Simulation summary

Q: What does TASK on r2SCAN geometries give for InGaZnO₄:V (R3m, 11.1% substitution on the Ga site, [V] = 1.4×10²¹ cm⁻³) (crystal with Ga and Zn in separate layers, periodic array of neutral dopants, at the undoped r2SCAN lattice, site symmetry m, no spin-orbit coupling) (remark: not checked against measurements; another form is close in energy, and other methods may prefer it)?
A: The calculated mean energy of the majority-spin V d level in the gap (above the valence band edge) is 2.15 eV, the calculated bottom of the majority-spin V d level in the gap (above the valence band edge) is 2.13 eV, the calculated top of the majority-spin V d level in the gap (above the valence band edge) is 2.16 eV, the filling of the majority-spin V d level in the gap is 100 % and the share on V of the majority-spin V d level in the gap is 83 %.